Task: estimate the BEEF-vdW result for Heusler Ni2TiIn.
Answer: local spin moment on Ni 0.00 μB and local spin moment on Ti 0.00 μB

Task: estimate the RPBE result for L21-Ni2TiAl.
Answer: local spin moment on Ni 0.00 μB